First-principles data

Crystal & Space group & Case & Theory & Remark & Result \\
\hline
unsupported (0001) slab of corundum-type α-Al2O3 (space group R-3c) containing 8 cation layers & - & indexed on a 4.8 × 4.8 × 13.0 Å cell, with 1 HF taken up on each face per 20 Å² cell & one-shot HSE06 on r²SCAN+rVV10 orbitals and geometries & not checked against measurements; sensitive to the arrangement of H & ionisation energy change ΔIE from the bare film (bulk band-edge reference, two-face average) 2.98 eV \\
the gas-phase dissociation PCl2(OiPr) → PCl(OiPr) + Cl & - & - & ωB97M-V//ωB97X-D3(BJ) & not checked against measurements & bond dissociation energy at 0 K 3.64 eV \\
amorphous In-Ga-Zn oxide (In:Ga:Zn = 1:4:1) & - & O atom (bonded to 1 In, 1 Ga and 1 Zn; 3.44 Å from the defect) at an O vacancy holding one H (charge -1; as H on metal; the missing O was bonded to 1 In and 2 Ga; nearest metals Ga at 1.5 Å, In at 1.6 Å, Ga at 2.3 Å, Ga at 3.3 Å and Zn at 3.6 Å) & r2SCAN & not checked against measurements; a learned potential made the glass; metals trap two of the electrons, and in HSE06 such forms are almost never as stable as charge +1; without the cell's charged background, about 0.2 eV higher per unit of positive charge; with the core hole its sign may differ & ΔEB(O 1s, initial state) with respect to the pristine-film O average -0.26 eV; O 1s BE shift (initial state only, same atom, defective minus pristine) 0.05 eV \\
amorphous In-Sn-Zn oxide (In:Sn:Zn = 4:1:1) & - & - & r2SCAN & a learned potential made the glass; not checked against measurements & mean electron effective mass, me* 0.195 m_e; optical dielectric constant 4.49; density 6.72 g/cm³ \\
a free-standing (110) film of 8 cation layers cut from monoclinic (P21/c) HfO2 & - & at -3% biaxial strain, bare & HSE06 on r²SCAN+rVV10 geometries & not checked against measurements; the k-mesh can miss a band edge & average bulk-based EA of the two surfaces 1.01 eV \\
clean Rh(111) & - & F atom (bonded to W; one of 3 alike) of intact adsorbed WF6, coverage 1.01 per nm² & RPBE ΔSCF on r²SCAN+rVV10 geometries & its lab check passed, but had no case like this & binding energy of the F 1s photoemission line (zero at the Fermi level, calibrated using one measured line) 683.66 eV \\
clean (110) surface of GaAs & - & reaction Al(CH3)3(g) → Al(CH3)2* + CH3* (dissociative adsorption; Al(CH3)2 goes to the Ga atom and CH3 to the As atom) at two top atoms that surface each other across a trough (bare Ga and bare As), 1.35 nm² cell & HSE06-D3(BJ)//r²SCAN+rVV10 & r2SCAN+rVV10 missed its lab check on barriers & activation barrier relative to the adsorbed state 2.41 eV; ETS relative to separated reactants 0.99 eV; reverse activation barrier Ea(rev) 1.19 eV \\
bare W(110) & - & reaction Hf(NMe2)4 → Hf(NMe2)3* + NMe2* (Hf(NMe2)4 = tetrakis(dimethylamido)hafnium) at a full inhibitor layer of trimethoxy(propyl)silane (bound by Si(nPr)(OMe)3 → SiC5H13O2* + CH2O* + ½ H2; 2.0 per nm²), 1.48 nm² cell & rev-vdW-DF2//r²SCAN+rVV10 & not checked against measurements; the inhibitors move aside, over an unknown barrier & ETS relative to the separated reactants 1.14 eV; activation energy from the adsorbed state 1.87 eV; increase in TS energy caused by the inhibitor, relative to the uninhibited surface, each at its best site 4.14 eV; ΔE_rxn (separated reactants → adsorbed products) 0.27 eV \\
ZrO2 in the tetragonal P42/nmc structure with Fe replacing 6.25% of the cations, charge-balanced by vacancies on 1.56% of the O sites & - & stress-free, one quasi-random Zr30Fe2O63 cell & PBEsol & not checked against measurements; the cell is held, and may deform if free & orientationally averaged ε∞ 5.70 \\
Ti adatom on the Si/Ti-terminated (001) surface of FeB-type TiSi & - & ideal cut, lowest-energy termination & RPBE + transition-state theory with r²SCAN vibrations & the same calculation in r2SCAN missed its lab check on pure metals' adatoms; its lowest form is Ti on Si's site plus Si adatom; a lower path may exist; uses lower magnetic states in which it wasn't relaxed; this ideal face wouldn't be stable in equilibrium & log₁₀(D⊥ / cm² s⁻¹) of the defect at 300 °C, perpendicular to [010] -21.4; log10 of the surface-layer thickness–diffusivity product for mass transport (δD, cm^3 s^-1), 100 °C, across [010], at exact stoichiometry -58.9; log10 of the surface-layer thickness–diffusivity product for mass transport (δD, cm^3 s^-1), 300 °C, across [010], at exact stoichiometry -41.4; log10 of the surface-layer thickness–diffusivity product for mass transport (δD, cm^3 s^-1), 400 °C, across [010], at exact stoichiometry -36.6 \\
4H-silicon carbide & P63mc & B_C, on the quasi-cubic site of C, net spin 1 μB at charge 0 and 0 μB at charge -1 & DD-r²SCAN & - & configuration coordinate displacement ΔQ for the 0/-1 transition 0.80 amu^½ Å; maximum displacement of any atom between the q = 0 and q = -1 geometries 0.07 Å \\
ruthenium (Ru) & P63/mmc & Cr_Ru & RPBE + defect scattering theory & it's magnetic in only some functionals & average residual resistivity per at.% over crystal directions, dilute limit 0.961 μΩ cm per at.% \\